Simulation summary

Compound	Space group	Case	Functional	Mean atomic volume [Å³/atom]
monoclinic MgSiS3	C2/c	-	DFT (PBEsol)	19.7
Sr2NbO4	I4/mmm	-	MACE-MPA-0 (machine-learned potential)	15.0
cubic Cs2KVBr6	Fm-3m	opposite spins on successive (111) layers	DFT (r2SCAN)	36.2
NbRuIr2	P4/mmm	-	MACE-MPA-0 (machine-learned potential)	15.2
monoclinic LiAlSiGeO6	P2	under biaxial strain of +0.5% in the (010) plane	rigid-ion Morse (force field)	14.0
Ge3Si4C3	R3m	-	DFT (PBEsol)	14.7
K3TeO3F3	R3	-3% biaxial strain in the (0001) plane	DFT (PBEsol)	16.9
Mg4La4N4SO3	Cm	+1.5% biaxial strain in the (001) plane	hybrid DFT (HSE06)	17.6